Q: What does DFT (r2SCAN) give for cubic NiTe<sub>2</sub> (nickel ditelluride) in Pa-3, cubic (wavelength: 250, thickness: 10) (remark: only rough, in a semimetal)?
A: The intermediate principal plasma energy normalized to the largest is 0.81.

Task: estimate the DFT (r2SCAN) result for Hf3ZrCN3 in Pm-3m.
Answer: intermediate principal plasma energy normalized to the largest 1

Task: estimate the DFT (r2SCAN) result for V5Te4 in C2/m (wavelength: 633, thickness: 10) (remark: only rough, in a semimetal).
Answer: intermediate principal plasma energy normalized to the largest 0.59

Task: estimate the r²SCAN+rVV10 result for hexagonal KMo<sub>3</sub>S<sub>3</sub> in P6<sub>3</sub>/m, hexagonal.
Answer: intermediate principal plasma energy normalized to the largest 0.01

Task: estimate the r²SCAN+rVV10 result for hexagonal Li<sub>2</sub>Ca<sub>3</sub>N<sub>6</sub> in P6<sub>3</sub>/mcm, hexagonal.
Answer: intermediate principal plasma energy normalized to the largest 0.38

Task: estimate the DFT (r2SCAN) result for LiPdAl2 in Fm-3m.
Answer: intermediate principal plasma energy normalized to the largest 1

Q: What does r²SCAN+rVV10 give for orthorhombic KNa<sub>2</sub>Bi<sub>3</sub> in Pmmm, orthorhombic?
A: The intermediate principal plasma energy normalized to the largest is 0.47.

Task: estimate the DFT (r2SCAN) result for cubic Li<sub>2</sub>ZnAl in F-43m, cubic.
Answer: intermediate principal plasma energy normalized to the largest 1

Q: What does DFT (r2SCAN) give for orthorhombic LiCuS<sub>4</sub> in Pna2<sub>1</sub>, orthorhombic?
A: The intermediate principal plasma energy normalized to the largest is 0.98 and the a* − b* is 26.

Task: estimate the r²SCAN+rVV10 result for Na2AlO2 in R-3m.
Answer: intermediate principal plasma energy normalized to the largest 1

Q: What does DFT (r2SCAN) give for rhombohedral Ba<sub>2</sub>Hg<sub>2</sub>As in R-3m, rhombohedral?
A: The intermediate principal plasma energy normalized to the largest is 1.

Task: estimate the DFT (r2SCAN) result for Ta3WS8 in P63/mmc.
Answer: intermediate principal plasma energy normalized to the largest 1, avg. imaginary dielectric constant from band-to-band transitions (800–2500 nm) 5.5, mean absorption cross section per unit volume of a small sphere in water at wavelengths from 700 to 1350 nm 9.2 μm² per μm³ and mean absorption cross section per unit volume of a small sphere in water at wavelengths from 400 to 700 nm 3.0 μm² per μm³

Q: What does r²SCAN+rVV10 give for monoclinic Hg<sub>4</sub>TaCl<sub>6</sub> in C2/m, monoclinic?
A: The intermediate principal plasma energy normalized to the largest is 0.96.

Q: What does DFT (r2SCAN) give for orthorhombic Li<sub>3</sub>Au<sub>3</sub>GeSb<sub>2</sub> in Imm2, orthorhombic?
A: The intermediate principal plasma energy normalized to the largest is 0.89.

Q: What does DFT (r2SCAN) give for orthorhombic AlTi<sub>2</sub>O<sub>5</sub> in Cmcm, orthorhombic?
A: The intermediate principal plasma energy normalized to the largest is 0.96, the avg. imaginary dielectric constant from band-to-band transitions (800–2500 nm) is 3.4, the mean absorption cross section per unit volume of a small sphere in water at wavelengths from 700 to 1350 nm is 10.0 μm² per μm³ and the mean absorption cross section per unit volume of a small sphere in water at wavelengths from 400 to 700 nm is 0.5 μm² per μm³.

Task: estimate the r²SCAN+rVV10 result for BaMgBiAs in I4/mmm.
Answer: intermediate principal plasma energy normalized to the largest 1

Q: What does DFT (r2SCAN) give for hexagonal YN<sub>6</sub> in P6<sub>3</sub>/m, hexagonal?
A: The intermediate principal plasma energy normalized to the largest is 0.52.

Task: estimate the DFT (r2SCAN) result for rhombohedral Li<sub>5</sub>ZnAlSn in R3m, rhombohedral.
Answer: intermediate principal plasma energy normalized to the largest 1

Q: What does DFT (r2SCAN) give for monoclinic Li<sub>2</sub>RuO<sub>3</sub> (lithium ruthenate) in C2/m, monoclinic (remark: only rough, in a semimetal)?
A: The intermediate principal plasma energy normalized to the largest is 0.84.

Q: What does r²SCAN+rVV10 give for trigonal CaScTaN<sub>3</sub> in P3m1, trigonal?
A: The intermediate principal plasma energy normalized to the largest is 1.

Q: What does DFT (r2SCAN) give for orthorhombic Sr<sub>4</sub>NiAg in Pmc2<sub>1</sub>, orthorhombic?
A: The intermediate principal plasma energy normalized to the largest is 0.93, the avg. imaginary dielectric constant from band-to-band transitions (800–2500 nm) is 29.2, the mean absorption cross section per unit volume of a small sphere in water at wavelengths from 700 to 1350 nm is 8.1 μm² per μm³ and the mean absorption cross section per unit volume of a small sphere in water at wavelengths from 400 to 700 nm is 45.8 μm² per μm³.

Task: estimate the DFT (r2SCAN) result for orthorhombic Sr<sub>4</sub>NiAu in Pmc2<sub>1</sub>, orthorhombic.
Answer: intermediate principal plasma energy normalized to the largest 0.89, avg. imaginary dielectric constant from band-to-band transitions (800–2500 nm) 29.5, mean absorption cross section per unit volume of a small sphere in water at wavelengths from 700 to 1350 nm 8.4 μm² per μm³ and mean absorption cross section per unit volume of a small sphere in water at wavelengths from 400 to 700 nm 44.2 μm² per μm³

Task: estimate the r²SCAN+rVV10 result for YGaBr in P-3m1 (remark: only rough, in a semimetal).
Answer: intermediate principal plasma energy normalized to the largest 1

Q: What does r²SCAN+rVV10 give for PbLu2O2 in I4/mmm?
A: The intermediate principal plasma energy normalized to the largest is 1.